Simulation summary

GGA-PBE gives Ge substituting for Sn (Ge_Sn) in 1T-tin diselenide (on 1 of 9 sublattice sites) (remark: doubtful: it includes the strain energy of another functional's geometry) a ΔE_sub of 0.78 eV.
HSE06 hybrid DFT predicts that a free-standing 2D crystal of rhombohedral Al2 Se1 Te1 in R3m (1L nanosheet) has a calculated direct band gap of 2.755 eV.
GGA-PBEsol gives InGaScAlO6 in Cm a volumetric mass density of 4.956 g/cm3, an avg. NN distance rNN of 1.867 Å, an a-axis length of 12.85 Å, a unit-cell edge length b of 3.169 Å, a cell parameter along the c axis of 5.928 Å and a lattice parameter β (conventional cell) of 101.9 degrees.
GGA-PBEsol gives triclinic Pd3 Pt1 S4 Se4 in P-1 a mean interatomic distance between platinum and its 4 nearest neighbouring atoms of 2.338 Å.